Computed values

Q: What does HSE06 ΔSCF on r2SCAN+rVV10 geometries give for a surface Si atom (bonded to 3 Si, and to F of the adsorbate; 2.0 Å below the adsorbate-free surface's top heavy atom) beside reacted BF3 (split into CH3BF2 (with CH3 from the slab, with no bond to the surface) and F (on Si)) on CH3/Si(111) (1 ML, atop) (adsorbate coverage of 0.87 per nm²) (remark: its lab check passed, but had no case like this; other products may be lower)?
A: The Si 2p3/2 BE (vs. E_vac of the adsorbate-free surface, one-point calibration to experiment) is 104.38 eV and the XPS chemical shift of Si 2p3/2 from the substrate component is 1.23 eV.